Simulation summary

| formula | symmetry | case | theory | remark | core-level Ti 2p binding-energy shift (relative to the perfect crystal) [eV] |
|---|---|---|---|---|---|
| anatase TiO$_2$ | I4$_1$/amd, tetragonal | point defect $\mathrm{Y_{Ti}}$, charge -1, atom: Ti with 6 O at 1.91 to 2.00 Å, 3.1 Å from the defect | HSE06 ΔSCF on r²SCAN geometries | such values missed their lab check, which had only other elements | -0.20 |